{"formula": "MgMn2Ni2O8", "sg": "Cmce", "xc": "PBE+U", "net magnetic moment [μB per atom]": 0.00}
{"formula": "AuCr2Li3O6", "sg": "C2/m", "xc": "r²SCAN", "net magnetic moment [μB per atom]": 0.00}